Calculated properties

| formula | space group | case | functional | remark | result |
|---|---|---|---|---|---|
| CaScPt2Al | I-4m2 | - | r²SCAN | - | mean density of states in a window of roughly ±0.2 eV centred on E<sub>F</sub> 0.507 states/eV per atom |
| GeZr<sub>2</sub> | No. 139 | - | optPBE-vdW | - | mean density of states in a window of roughly ±0.2 eV centred on E<sub>F</sub> 0.591 states/eV per atom |
| FeRh<sub>2</sub>Ti<sub>3</sub> | No. 123 | - | HISS | - | mean density of states in a window of roughly ±0.2 eV centred on E<sub>F</sub> 0.353 states/eV per atom |
| CoSb<sub>2</sub>Y | No. 129 | - | GGA-PBEsol | - | mean density of states in a window of roughly ±0.2 eV centred on E<sub>F</sub> 0.550 states/eV per atom; degree of spin polarisation around E<sub>F</sub> 15.99 %; shear modulus (VRH average) 44.64 GPa; E<sub>Hill</sub> 113.7 GPa; single-crystal elastic constant C11 146.0 GPa; single-crystal elastic constant C12 69.57 GPa |
| Au<sub>5</sub>Cu<sub>6</sub>Zn(001) | No. 71 | 5.9 Å thick film | r²SCAN | doubtful | mean density of states in a window of roughly ±0.2 eV centred on E<sub>F</sub> 0.386 states/eV per atom |
| CuIrRu(101) | No. 129 | 10.4 Å thick film | r²SCAN | - | mean density of states in a window of roughly ±0.2 eV centred on E<sub>F</sub> 0.948 states/eV per atom |
| TiTaAl4 | Cmcm | (010) surface, 18.2 Å film | HSE | - | mean density of states in a window of roughly ±0.2 eV centred on E<sub>F</sub> 0.334 states/eV per atom |
| CuGaHfPd(110) | No. 216 | 4.4 Å thick film | r²SCAN | - | mean density of states in a window of roughly ±0.2 eV centred on E<sub>F</sub> 0.592 states/eV per atom |
| CoGeMn(10-10) | No. 194 | 7.0 Å thick film | HISS | doubtful: the cells may be in different spin or electronic states, so their differences needn't come from the stated change | mean density of states in a window of roughly ±0.2 eV centred on E<sub>F</sub> 0.233 states/eV per atom; degree of spin polarisation around E<sub>F</sub> -0.18 %; largest single-site spin moment (m<sub>max</sub>) 4.024 Bohr magnetons |
| AuFePd<sub>2</sub>(110) | No. 123 | 5.9 Å thick film | rMS-RPBEl | - | mean density of states in a window of roughly ±0.2 eV centred on E<sub>F</sub> 0.613 states/eV per atom; degree of spin polarisation around E<sub>F</sub> -52.62 %; largest single-site spin moment (m<sub>max</sub>) 3.363 Bohr magnetons |
| IrNiY<sub>2</sub> | No. 11 | - | DFT-LDA | - | mean density of states in a window of roughly ±0.2 eV centred on E<sub>F</sub> 0.585 states/eV per atom |
| AsCuGeZr(100) | No. 129 | 3.7 Å thick film | optPBE-vdW | - | mean density of states in a window of roughly ±0.2 eV centred on E<sub>F</sub> 0.454 states/eV per atom |